First-principles data

When Li2MnZrS4 in P2/m is calculated with r2SCAN shifted to the HSE06 gap, the refractive index at long wavelengths is 2.64, the electronic permittivity is 6.97, the refractive index at 589 nm is 3.12, the birefringence at long wavelengths is 0.293, the birefringence at 589 nm is 0.764 and the onset of direct absorption at 1 per μm is 1.99 eV.

When Y2Fe3Al14 in P63/mmc is calculated with r2SCAN, the nearest neighbours (Fe–Al) is 2.52 Å, the nearest neighbours (Al–Al) is 2.55 Å and the nearest neighbours (Y–Al) is 2.99 Å.

When CaAgRuF6 in P42nm is calculated with HSE06, the calculated least direct gap is 2.72 eV.

When Co3SnN in Fd-3m is calculated with r2SCAN, the electrons per atom (filled shells, N 2p) is 4.2 and the band centre from the Fermi level (filled shells, N 2p) is -7.02 eV.